* orthorhombic NaLiTa2Se6 in Cmmm: r²SCAN density ρ 6.151 g cm⁻³, mean NN distance 2.630 Å, lattice parameter a 9.572 Å, lattice constant b 9.596 Å, c 5.088 Å, average distance from the Se site to its 2 nearest neighbors 2.548 Å
* orthorhombic Sr2LaNbO6 in Pmm2: HSE06@PBE calculated minimum direct band gap 4.271 eV
* CsCl-type SiRu: rSCAN (remark: doubtful) DOS within ~0.2 eV of E_F 0.107 states/eV per atom
* Sr2HfGeO6 in Fm-3m: GGA-PBEsol (remark: doubtful) directionally averaged hole effective mass (harmonic mean) 1.155 m₀
* trigonal elemental selenium in P3_121: r²SCAN+D3(BJ) density ρ 4.856 g cm⁻³, mean NN distance 2.384 Å, lattice parameter a 4.316 Å, c 5.022 Å, closest interatomic contact involving selenium 2.384 Å; vs measured: density = 4.79 g/cm³ (α, blue, hexagonal, 293 K), a = 4.366, c = 4.954 Å (hexagonal A8)
* cubic lanthanum aluminium oxide, (001) plane strained biaxially by +1.6%, remaining dimensions unchanged: GGA-PBEsol (remark: doubtful) directionally averaged hole effective mass (harmonic mean) 0.898 m₀
* Pd2AgRu in Fm-3m: LDA total magnetic moment per atom 0.5 Bohr magnetons per atom
* trigonal Pb3C2Ge in P3m1: GGA-PBEsol ΔH_f 1.1 eV per atom